{"formula": "MoN (molybdenum mononitride)", "sg": "Pnma", "case": "diffusion of interstitial Br, stable configuration: substitutional Br on the N sublattice plus the ejected N atom", "xc": "DFT-r2SCAN", "remark": "not checked against measurements; the small cell strains the interstitial, raising its energy; the small cell strains the saddle, raising its energy; one hop wasn't confirmed by a DFT saddle, so a barrier may be higher; a lower path may have been missed", "migration energy for three-dimensional diffusion excluding zero-point energy [eV]": 5.00, "zero-point-corrected energy barrier to three-dimensional migration [eV]": 4.98}
{"formula": "NbSi2", "sg": "P6222", "case": "O migration by the interstitial mechanism", "xc": "RPBE on rescaled r²SCAN geometries", "remark": "not checked against measurements; reaching this path from the most stable site may cost more", "migration energy for three-dimensional diffusion excluding zero-point energy [eV]": 0.72, "3D diffusion barrier with r2SCAN zero-point correction [eV]": 0.71}
{"formula": "W (wolfram)", "sg": "Im-3m", "case": "diffusion of interstitial Ar", "xc": "r²SCAN+rVV10 on rescaled r²SCAN geometries", "remark": "not checked against measurements; the small cell strains the interstitial, raising its energy; the small cell strains the saddle, raising its energy", "migration energy for three-dimensional diffusion excluding zero-point energy [eV]": 0.30, "3D diffusion barrier with r2SCAN zero-point correction [eV]": 0.29}
{"formula": "VSi2 (vanadium disilicide)", "sg": "P6_222", "case": "diffusion of interstitial F", "xc": "RPBE on rescaled r²SCAN geometries", "remark": "not checked against measurements; reaching this path from the most stable site may cost more", "migration energy for three-dimensional diffusion excluding zero-point energy [eV]": 0.48, "3D diffusion barrier with r2SCAN zero-point correction [eV]": 0.46}